With PBEsol, we obtain for Mg<sub>4</sub>MoTeO<sub>10</sub> in Amm2, no. 38 a direction-averaged optical dielectric constant of 4.032 and a mean long-wavelength refractive index of 2.008.
Calculations on Sr2PbSnO6 in P21/c with r2SCAN yield a direction-averaged optical dielectric constant of 4.802 and a mean long-wavelength refractive index of 2.191.
Calculations on Al<sub>4</sub>ZrSiO<sub>10</sub> in Amm2, no. 38 with r2SCAN yield a direction-averaged optical dielectric constant of 3.219 and a mean long-wavelength refractive index of 1.794.
Calculations on BaTiO<sub>3</sub> in Amm2, no. 38 (+2.25% shear deformation between [100] and [001]) with AM05+U yield a direction-averaged optical dielectric constant of 5.409 and a mean long-wavelength refractive index of 2.326. When unstrained BaTiO3 (P4mm) is measured, the electronic permittivity is 5.76 (square of refractive index). When unstrained BaTiO3 (orthorhombic, Amm2) is measured, the refractive index is 2.395 (at 589 nm, least principal value).